{"formula": "amorphous InGaZnO4 of low density (5.53 g/cm³)", "case": "Zn atom (neighbours O at 1.87, 1.95 and 2.19 Å; H at 1.69 Å; nearest metal Ga at 2.91 Å; 1.69 Å from the defect) at an O vacancy holding one H (charge -1; as H on metal; the missing O was bonded to 1 Ga and 3 Zn; nearest metals Zn at 2.0 Å, Ga at 2.2 Å, Zn at 2.5 Å, Zn at 2.5 Å and Zn at 2.7 Å)", "xc": "LAK on r2SCAN geometries", "remark": "such values missed their lab check; a learned potential made the glass; it may ionize in a larger cell; metals trap two of the electrons, and in HSE06 such forms are almost never as stable as charge +1", "⁶⁷Zn quadrupole coupling C_Q (eQV_zz/h) [MHz]": 23.5, "asymmetry parameter η of the electric field gradient tensor": 0.59}